Calculated properties

| crystal | space group | case | theory | result |
|---|---|---|---|---|
| alpha-tetrathiafulvalene (C6H4S4) | P21/c, no. 14 | at 1.5 GPa | r2SCAN+D3(BJ) | longest center-to-vertex distance in the C coordination polyhedron 1.349 Å; volume strain ε_V -8.431 % |
| C2HgN2Se2 | C2/m, no. 12 | at 1 GPa | HSE06+D3 | longest center-to-vertex distance in the C coordination polyhedron 1.164 Å; volume strain ε_V -8.544 % |
| CH5NO2 | Pc, no. 7 | - | HSE06+D3 | longest center-to-vertex distance in the C coordination polyhedron 1.104 Å |
| C24H12B2N4S4 | P-1, no. 2 | at 1 GPa | r2SCAN+D3(BJ) | longest center-to-vertex distance in the C coordination polyhedron 1.432 Å; volume strain ε_V -6.905 % |
| Ge3Si4C3 | Cm, no. 8 | +1.5% biaxial strain in the (100) plane | r²SCAN | longest center-to-vertex distance in the C coordination polyhedron 2.084 Å; out-of-plane strain ε_⊥ for the (100) orientation -0.950 % |
| C16H4F6P2Se2 | P-1, no. 2 | at 1.5 GPa | HSE06+D3 | longest center-to-vertex distance in the C coordination polyhedron 1.457 Å; volume strain ε_V -9.593 % |
| Sc6Mn3AlGa2C3 | C2/m, no. 12 | -1.6% uniaxial strain along [100] | r²SCAN | longest center-to-vertex distance in the C coordination polyhedron 1.840 Å; mean transverse strain ε_trans 0.465 % |
| C18H12 | C2/c | at 2 GPa | HSE06+D3 | longest center-to-vertex distance in the C coordination polyhedron 1.439 Å; volume strain ε_V -11.09 % |